{"formula": "amorphous InGaZnO4", "case": "O atom (bonded to 2 Ga and 1 Zn; 2.99 Å from the defect) at interstitial H (charge -1; as a hydroxyl; nearest metals Ga at 2.2 Å, Zn at 2.3 Å, Ga at 2.7 Å, Ga at 2.7 Å and In at 3.0 Å)", "xc": "LAK on r²SCAN geometries", "remark": "such values missed their lab check; a learned potential made the glass; metals trap two of the electrons, and in HSE06 such forms are almost never as stable as charge +1", "nuclear quadrupole coupling constant C_Q of ¹⁷O [MHz]": 3.12}